DFT results

PBE+D3 predicts that Si₇C₄Ge₃ (No. 8) has a formation enthalpy of 0.21 eV atom⁻¹. SevenNet-0 (machine-learned potential) predicts that SnGe₄Si₇ (No. 8) has a formation enthalpy of 0.03 eV atom⁻¹. MACE-MPA-0 (machine-learned potential) predicts that Na₂O₆IBr (No. 8) has a formation enthalpy of -0.93 eV atom⁻¹. WC gives hexagonal WO₃ (No. 191) a formation enthalpy of -2.19 eV atom⁻¹. Measurements on WO3 (P21/c) find a formation enthalpy of -201.45 kcal/mol (298 K, yellow form). r²SCAN+rVV10 predicts that TiZrHfPb₃O₉ (No. 156) (remark: doubtful: it includes the strain energy of another functional's geometry) has a formation enthalpy of -2.78 eV atom⁻¹. PW91 predicts that Al₄AsPSb₂ (No. 42) (remark: doubtful: it includes the strain energy of another functional's geometry) has a formation enthalpy of -0.38 eV atom⁻¹. DFT (r2SCAN) gives Ag₃Pt (No. 221) a formation enthalpy of -0.02 eV atom⁻¹. r²SCAN+D3(BJ) predicts that TaTlCa₂O₆ (No. 123) has a formation enthalpy of -2.41 eV atom⁻¹. PET-OMat-S (machine-learned potential) gives Cd₄Sb₆ICl (No. 5) a formation enthalpy of -0.25 eV atom⁻¹. DFT (PBE) gives Cd₄CoTb (No. 189) a formation enthalpy of -0.08 eV atom⁻¹. DFT (PBEsol) gives CdSiO3 (R32) a formation enthalpy of -1.92 eV atom⁻¹. Measurements on CdSiO3 (monoclinic, P21/c) find a formation enthalpy of -1189 kJ/mol (298 K). DFT (PBE) predicts that Hf3W2Si3 (P63/mcm) has a formation enthalpy of -0.63 eV atom⁻¹.